First-principles data

rock-salt EuS in No. 225 was studied in HSE06, where its computed smallest valence-to-conduction band separation at the same k-point equals 1.00 eV.